First-principles data

BaMgAsBr (space group P4/nmm, No. 129) by DD-r2SCANH+SOC -> calculated band gap 2.34 eV
Hf$_{3}$TaN (space group Pm$\bar{3}$m, No. 221) by SevenNet-0 (machine-learned potential) -> formation energy -0.69 eV per atom